Computed values

## wurtzite Al0.67Sc0.33N(0001) film sandwiched between two W(110) electrodes under short-circuit boundary conditions, 8 cation planes thick, ordered alloy with zigzag chains of the rarer cation, bcc W strained to fit the film, abrupt single-domain model, with 1 N added for each outermost cation at its top interface, polarized toward the top interface, at the interface that the polarization points toward
r²SCAN+rVV10 results
remark: not checked against measurements
number of contacts per unit area between film N and electrode W atoms: 33.8 per nm²
shortest N(film)–W(electrode) distance: 1.94 angstrom
average N(film)–W(electrode) contact distance: 2.07 angstrom
number of contacts per unit area between film Sc and electrode W atoms: 10.9 per nm²
shortest Sc(film)–W(electrode) distance: 3.28 angstrom
average Sc(film)–W(electrode) contact distance: 3.55 angstrom